compound & system & theory & H-bond count with outer waters (solute as acceptor) \\
\hline
[MoO$_{2}$(C$_{6}$H$_{5}$O$_{2}$)(OH)(H$_{2}$O)]⁰(aq) & octahedral, singlet, ligand bound by 1 phenolic O and 1 phenolic OH, protonated at coordinated phenolic O; ligand, in any protonation state: catecholate & B3LYP-D4/C-PCM with 12 explicit outer waters & 3 \\
[TiO(C$_{2}$H$_{4}$NO$_{2}$)(OH)$_{2}$(H$_{2}$O)]- in aqueous media & octahedral, singlet, ligand bound by 1 amine N and 1 carboxyl O; ligand, in any protonation state: glycinate & B3LYP-D4/C-PCM with 12 explicit outer waters & 7 \\
[WO$_{2}$(C$_{2}$H$_{4}$NO$_{2}$)(OH)(H$_{2}$O)]⁰(aq) & octahedral, singlet, ligand bound by 1 O on N and 1 carbonyl O, protonated at amide N; ligand, in any protonation state: acetohydroxamate & B3LYP-D4/C-PCM with 12 explicit outer waters & 5 \\